{"compound": "Ta-W-Cr compound Ta3W4Cr", "space_group": "#123", "system": "tungsten-site molybdenum (Mo_W) (14-fold site), 1-in-16 replacement", "method": "optB88-vdW", "remark": "doubtful: it includes the strain energy of another functional's geometry", "substitution energy [eV]": -0.05}